ωB97X-D3(BJ) gives gaseous Te(iPr)F⁺ (doublet, cation of: fluoro(isopropyl)tellurium) a Te-C distance (center to ligand) of 2.117 Å, a Te-F distance of 1.856 Å and a C-Te-F angle of 94 degrees.

ωB97X-D3(BJ) gives gaseous Te(iPr)2⁺ (doublet, cation of: diisopropyltellurium) a Te-C distance (center to ligand) of 2.132 Å and a C-Te-C angle of 100 degrees.

ωB97X-D3(BJ) predicts that gaseous TeMe⁺ (triplet, cation of: methyltellurium) has a Te-C distance of 2.092 Å.

PBE0-D3(BJ) gives gaseous TeEt2 a Te-C distance (centre to ligand) of 2.149 Å, an intrinsic atomic orbital charge on the central Te of 0.24 e and a Bader charge on the central Te of 0.38 e.